Cu2Cr3SbS8 (space group R-3m, rhombohedral) by r2SCAN → mean Bader basin volume (Cu) 13.9 Å³, mean Bader basin volume (Cr) 9.6 Å³, mean Bader basin volume (Sb) 15.2 Å³, mean Bader basin volume (S) 22.5 Å³